Calculated properties

With PBEsol, we obtain for LuYAl2O6 (space group P4/mmm) a volume of 9.9 Å3/atom. Calculations on CsSb2Se4 (space group P-1) (ε_biax = +3% in the (001) plane) with PBEsol yield a direction-averaged hole mass m_h (harmonic mean) of 0.736 m₀, an E(ε) − E(0) of 5.832 meV atom⁻¹ and a mean biaxial stress (tension positive) of 1.031 GPa. Calculations on a nanosheet of BiSbS3 (in-plane strain: -1.6%, biaxial) with HSE06@PBE yield a calculated bandgap of 1.54 eV. Calculations on CuBiNF (space group P3m1) with r²SCAN yield a theoretical density of 7.501 g/cm^3, an average nearest-neighbor distance ⟨d_NN⟩ of 2.034 Å, an a of 3.380 Å, a cell parameter along the c axis of 6.838 Å and a mean Bi-site bond distance (CN = 4) of 2.427 Å. Calculations on a nanosheet of SnCuO2 (uniaxially strained in-plane by +3%, normal to a shortest lattice vector) with PBEsol yield an E(ε) − E(0) of 3.139 meV atom⁻¹ and an in-plane uniaxial stress (+ tensile, − compressive) of 1.198 N/m. With WC, we obtain for RbO (space group Fm-3m) a heat of formation of -0.60 eV per atom. In experiments on Rb2O2 (Immm), the formation enthalpy is -472 kJ/mol, or -1.223 eV/atom (298 K). Calculations on KLaFeTaO6 (space group P4mm) (on the lattice of KLaAlTaO6) with PBEsol yield a mean density of states in a window of roughly ±0.2 eV centred on E_F of 0.341 states/eV per atom, a spin polarisation of the electronic states near the Fermi level of -53.20 % and a maximum spin magnetic moment on a single atom of 2.244 Bohr magnetons. With PBEsol, we obtain for Pb4C3Ge (space group Amm2) a calculated bandgap of 0.00 eV. Calculations on SrHg2As2 (space group P-3m1) with WC yield a mean density of states in a window of roughly ±0.2 eV centred on E_F of 0.078 states/eV per atom. With PBE, we obtain for CoSi (space group Pnma) a volume of 11.7 Å3/atom. Calculations on Al3B3N5As (space group Cm) with PBE (remark: doubtful: it includes the strain energy of another functional's geometry) yield a heat of formation of -0.57 eV per atom. Calculations on CuWO4 (space group P-1) with PBE (remark: doubtful) yield a magnetic moment of 0.17 μB per atom. With PBEsol, we obtain for Hf2ZrNbO8 (space group Amm2) a theoretical density of 8.585 g/cm^3, an average nearest-neighbor distance ⟨d_NN⟩ of 2.057 Å, an a of 3.560 Å, a unit-cell edge length b of 7.124 Å, a cell parameter along the c axis of 10.21 Å and a mean Nb-site bond distance (CN = 4) of 2.034 Å. With GLLB-SC, we obtain for wurtzite CdSe (pressurized to 2 GPa) a calculated lowest direct bandgap of 1.546 eV. Measurements on CdSe (hexagonal, P63mc) at ambient pressure find a band gap of 1.7 eV. Calculations on PbYGaO4 (space group I4mm) with PBEsol (remark: doubtful: it relaxed to a cell whose proportions differ from the given one's by over 8%) yield a CBM effective mass of 0.47 m₀. Calculations on Al2Cu (space group P4/mmm) with SCAN (remark: doubtful: it includes the strain energy of another functional's geometry) yield a heat of formation of -0.10 eV per atom. Experimentally, Al2Cu (I4/mcm) has a formation enthalpy of -9.75 kcal/mol, or -0.141 eV/atom (298 K). With r²SCAN, we obtain for Ag3CuAl8 (space group C222) ((001) in-plane biaxial strain of +1.6%, no out-of-plane cell relaxation) an average nearest-neighbor distance ⟨d_NN⟩ of 2.640 Å, a shortest center-to-vertex distance in the Ag coordination polyhedron of 2.608 Å and a longest Ag–neighbour distance in the first coordination sphere of 2.838 Å. With PBE, we obtain for InGaTe2 (space group I4/mcm) (+1.6% strain applied along the [001] axis) an E(ε) − E(0) of 1.172 meV atom⁻¹ and a uniaxial normal stress (compression negative) of 0.823 GPa. With PET-OMat-S (machine-learned potential), we obtain for PdCoSi (space group Amm2) (remark: without LO-TO splitting) a highest optical phonon frequency at Γ of 426 cm^-1. With PET-OMat-S (machine-learned potential), we obtain for ZnSnSeTe (space group R3m) an elastic stiffness c11 of 58.48 GPa, an elastic stiffness c12 of 27.50 GPa, an elastic stiffness c13 of 3.47 GPa, an elastic stiffness c33 of 4.39 GPa and an elastic stiffness c44 of -3.55 GPa. Calculations on HAsTe3 (space group R-3) with PBE+D3(BJ) yield a volume of 22.7 Å3/atom. With SevenNet-0 (machine-learned potential), we obtain for Na2TaNbO6 (space group R3) a lowest optical phonon frequency at Γ (imaginary shown as negative) of 72.65 cm^-1. With HSE06, we obtain for AlB3N4 (space group P-6m2) a calculated lowest direct bandgap of 3.777 eV. With LDA, we obtain for Na (space group Im-3m) an elastic stiffness c44 of 7.02 GPa and an isotropic Poisson ratio (VRH) of 0.352. As measured, Na (Im-3m) has a C44 of 4.2 GPa (cubic, single crystal, 298 K, adiabatic) and a Poisson's ratio of 0.342 (bcc).